DFT results

Compound, Method, Remark, Activation enthalpy at 298 K (one step) [kJ/mol], Activation entropy at 298 K and 1 bar (one step) [J/(mol K)]
the gas-phase reaction Ti(OEt)4 → Ti(OH)(OEt)3 + C2H4, PBE0-D3(BJ), not checked against measurements, 260.6, -4